{"formula": "a regular Sn-Al bond near the interface of amorphous Al2O3 on SnO(001)", "case": "0.7 Å into the SnO from interface 1, at a site bonded to 1 Al + 4 O, Fermi level at the VBM of SnO", "xc": "HISS", "remark": "one site in one model; not checked against measurements", "formation energy from the neutral site as built, charge 0 [eV]": 0.00}
{"formula": "regular O atom (as a self-trapping site) near the interface of amorphous HfO2 on amorphous In3GaZn2O8", "case": "1.3 Å into the amorphous In3GaZn2O8 from interface 1, at a site bonded to 1 Hf + 2 In, Fermi level at the VBM of amorphous In3GaZn2O8", "xc": "HSE06 hybrid DFT", "remark": "one site in one model; not checked against measurements", "formation energy from the neutral site as built, charge +2 [eV]": -0.34, "formation energy from the neutral site as built, charge +1 [eV]": 0.07, "formation energy from the neutral site as built, charge 0 [eV]": 0.00}
{"formula": "a regular Al atom (as a self-trapping site) near the interface of amorphous Al2O3 on amorphous InGa3Zn2O8", "case": "1.8 Å into the amorphous Al2O3 from interface 1, at a site bonded to 4 O, Fermi level at the VBM of amorphous InGa3Zn2O8", "xc": "r2SCAN meta-GGA", "remark": "one site in one model; not checked against measurements", "formation energy from the neutral site as built, charge 0 [eV]": 0.00}
{"formula": "a regular Si atom (as a self-trapping site) near the interface of nitrided SiO2 on Si(001)", "case": "1.3 Å into the amorphous SiO2 from interface 1, at a site bonded to 2 N + 2 O, Fermi level at the VBM of Si", "xc": "HISS", "remark": "one site in one model; not checked against measurements", "formation energy from the neutral site as built, charge 0 [eV]": 0.00}